Calculated properties

Crystal & Symmetry & Case & Functional & Calculated VBM–CBM gap [eV] \\
\hline
PbSi$_{5}$C$_{3}$Ge$_{3}$ & P3m1 & +2.25% [1-100] uniaxial strain & DFT-r2SCAN & 0.0 \\